{"compound": "CdIn2SnO6", "space_group": "R3", "system": "neutral O vacancy (site 1 of 2), 30-atom cell", "method": "MVS", "calculated max. energy gap near E_F [eV]": 1.053, "calculated HOMO-LUMO gap [eV]": 1.053}
{"compound": "Sb4TeSe3Br4", "space_group": "P3m1, No. 156", "method": "DFT (LDA)", "elastic constant C33 [GPa]": 34.89, "elastic constant C44 [GPa]": 14.80, "maximum phonon frequency at Γ (simulation cell) [1/cm]": 212.5, "energy of mixing ΔE_mix (reference states: SbTeBr and SbSeBr, both in space group P3m1) [meV atom⁻¹]": 3.422, "polycrystalline Poisson's ratio ν (Hill average)": 0.269}
{"compound": "Y2Al3", "space_group": "Cmcm", "method": "DFT (r2SCAN)", "E_form [eV/atom]": -0.5}
{"compound": "BaIrGe", "space_group": "P4/nmm", "method": "MACE-MPA-0 (machine-learned potential)", "elastic constant C44 [GPa]": 6.04, "polycrystalline Poisson's ratio ν (Hill average)": 0.243, "polycrystalline longitudinal sound velocity [km s⁻¹]": 2.547, "transverse sound velocity v_t of the polycrystalline aggregate [km s⁻¹]": 1.485, "Θ_D (elastic) [K]": 158.3}
{"compound": "Bi3AsSe2", "space_group": "C2/c, No. 15", "method": "optB86b-vdW", "D(E) averaged from about 0.4 eV below to about 0.4 eV above E_F [states/eV per atom]": 0.553}
{"compound": "HfZrSe4I4", "space_group": "P1", "method": "PET-OMat-S+D3(BJ) (machine-learned potential)", "volume per atom [Å³ per atom]": 31}
{"compound": "TiRhP", "space_group": "P31m", "system": "As substituting for P (next to 6 Rh and 3 Ti), 1 in 9", "method": "PET-OMAD-S (machine-learned potential)", "substitution energy [eV]": 1.1}
{"compound": "ZrSe2Br2", "space_group": "P-1", "system": "neutral Br interstitial, 30-atom cell", "method": "DFT (LDA)", "remark": "doubtful: the moment doesn't fit the electron count, so bands are partly filled on this k-mesh", "calculated max. energy gap near E_F [eV]": 0.640, "calculated HOMO-LUMO gap [eV]": 0.000}
{"compound": "La2Al4SnSi3", "space_group": "Amm2", "method": "DFT-PBEsol", "crystallographic density D_x [g cm⁻³]": 4.838, "average nearest-neighbor distance ⟨d_NN⟩ [Å]": 2.664, "lattice parameter along the a axis [Å]": 5.964, "lattice parameter b [Å]": 5.972, "c-axis lattice parameter [Å]": 11.35, "average distance from Si to its 5 nearest neighbors [Å]": 2.570}
{"compound": "Al3NbTi2", "space_group": "Cmmm, No. 65", "system": "(010) face, 11.9 Å thick film", "method": "DFT (r2SCAN)", "average nearest-neighbor distance ⟨d_NN⟩ [Å]": 2.793, "slab thickness between the outermost nuclei [Å]": 9.952, "minimum interatomic distance [Å]": 2.776}
{"compound": "AuPd2RhSc4", "space_group": "R-3m, No. 166", "system": "(10-10) face, 5.3 Å thick film", "method": "PET-OMAD-S (machine-learned potential)", "surface energy γ [J m⁻²]": 1.4}
{"compound": "Si3C4", "space_group": "Imm2, No. 44", "system": "substitutional N on the C site (site 6 of 8), 12.5% N doping", "method": "GFN1-xTB (tight binding)", "D(E) averaged from about 0.4 eV below to about 0.4 eV above E_F [states/eV per atom]": 0.061}
{"compound": "Ba3Zn4Si4", "space_group": "Immm", "system": "neutral Zn interstitial, 33-atom cell", "method": "DFT (r2SCAN)", "D(E) averaged from about 0.4 eV below to about 0.4 eV above E_F [states/eV per atom]": 0.272}
{"compound": "FeVTi2", "space_group": "P4/mmm, No. 123", "system": "(110) face, 4.1 Å thick film", "method": "DFT (r2SCAN)", "D(E) averaged from about 0.2 eV below to about 0.2 eV above E_F [states/eV per atom]": 1.181}
{"compound": "Nb2AlTiC4", "space_group": "P-1, No. 2", "system": "neutral Ti vacancy, 32-atom cell, chemical potentials of the pure elements", "method": "DFT (LDA)", "remark": "doubtful: it includes the strain energy of another functional's geometry", "formation enthalpy [eV]": 8.1}
{"compound": "Pt2MoSe5Te", "space_group": "Cm, No. 8", "method": "PBEsol+DMFT", "largest long-lived d-shell local moment in the paramagnetic state [Bohr magnetons]": 0.112, "maximum instantaneous local moment of a d shell [Bohr magnetons]": 1.774}
{"compound": "Sr2HFCl2", "space_group": "P-4m2, No. 115", "method": "PBE0", "calculated max. energy gap near E_F [eV]": 6.385, "calculated HOMO-LUMO gap [eV]": 6.385}
{"compound": "Zr2Si", "space_group": "I4/mcm, No. 140", "system": "substitutional Ni on the Si site, 1-in-8 replacement", "method": "DFT-PBEsol", "substitution energy [eV]": 2.0}
{"compound": "AgPdF4", "space_group": "P21/c, No. 14", "system": "(001) face, 11.2 Å thick film", "method": "HISS+SOC", "remark": "doubtful: it includes the strain energy of another functional's geometry", "surface energy γ [J m⁻²]": 0.2}
{"compound": "Sr4TaNb3O14", "space_group": "Amm2", "method": "hybrid DFT (HSE06)", "calculated VBM–CBM gap [eV]": 4.0}
{"compound": "SnHfS3Se", "space_group": "Imm2, No. 44", "system": "(110) face, 15.6 Å thick film", "method": "hybrid DFT (HSE06)", "calculated VBM–CBM gap [eV]": 1.4}
{"compound": "Sn2NiMg", "space_group": "Cmmm, No. 65", "system": "(100) face, 9.2 Å thick film", "method": "GAM", "remark": "doubtful", "D(E) averaged from about 0.2 eV below to about 0.2 eV above E_F [states/eV per atom]": 0.593}
{"compound": "ordered NbMo0.5W0.5S3Se", "space_group": "P1, No. 1", "method": "r2SCAN+D3(BJ)", "average distance from W to its 6 nearest neighbors [Å]": 2.453}
{"compound": "CsLiCl2", "space_group": "P4/nmm", "system": "Se substituting for Cl (6-fold site), 1 in 16", "method": "PBEsol+D3(BJ)", "total spin moment per cell [Bohr magnetons]": 1, "largest single-site spin moment (m_max) [Bohr magnetons]": 0.881}
{"compound": "V3Ti", "space_group": "Cmcm, No. 63", "system": "(001) face, 8.4 Å thick film", "method": "DFT (r2SCAN)", "D(E) averaged from about 0.2 eV below to about 0.2 eV above E_F [states/eV per atom]": 1.415}
{"compound": "Cu3Au-type SnPt3", "system": "(111) face, 6.9 Å thick film", "method": "DFT-PBEsol", "surface energy γ [J m⁻²]": 1.5}
{"compound": "ordered GaAs0.375Sb0.625", "space_group": "P1, No. 1", "system": "neutral As vacancy (site 1 of 3), 32-atom cell, chemical potentials of the pure elements", "method": "PET-MAD-S 1.6 (machine-learned potential)", "formation enthalpy [eV]": 3.2}
{"compound": "Pb3Sn2Se2Te3", "space_group": "C2/m", "system": "(100) surface, 6.4 Å film", "method": "hybrid DFT (HSE06)", "calculated VBM–CBM gap [eV]": 0.5}
{"compound": "PtNiMn2S4O16", "space_group": "C2/m, No. 12", "method": "HSEsol", "remark": "doubtful: it includes the strain energy of another functional's geometry", "energy of mixing ΔE_mix (reference states: MnNiS2O8 and MnPtS2O8, both in space group P-3m1) [meV atom⁻¹]": 7.883}
{"compound": "Sc2GeTe4", "space_group": "P-1", "system": "(001) surface, 12.8 Å film", "method": "HSE03+SOC", "calculated VBM–CBM gap [eV]": 0.6}
{"compound": "Zn4Cr3Hf5N4", "space_group": "Cm, No. 8", "method": "PBEsol+DMFT", "largest long-lived d-shell local moment in the paramagnetic state [Bohr magnetons]": 3.218, "maximum instantaneous local moment of a d shell [Bohr magnetons]": 3.536}
{"compound": "BiPd14Pt", "space_group": "Amm2, No. 38", "system": "neutral Pd vacancy (site 5 of 7), 32-atom cell, chemical potentials of the pure elements", "method": "r2SCAN+rVV10+SOC", "remark": "doubtful: it includes the strain energy of another functional's geometry", "formation enthalpy [eV]": 1.6}